rev-vdW-DF2 gives HBr(ads) on I-precovered Mo(110) with an I areal density of 6.2 × 10^14 cm⁻² (slab cell with a surface area of 1.12 nm²) a shortest bond from adsorbate Br to surface Mo of 2.75 Å and a Br-H bond length within the adsorbate of 1.55 Å.